Computed values

DyIrSi3 in No. 107 (-1% [100] uniaxial strain) was studied in PBEsol+SOC, where its net magnetic moment equals 0.90 μB/atom.

MgSc3Ru2 in No. 123 was studied in PBEsol+SOC (remark: doubtful), where its density of states within about 0.2 eV of the Fermi level equals 0.658 states/eV per atom.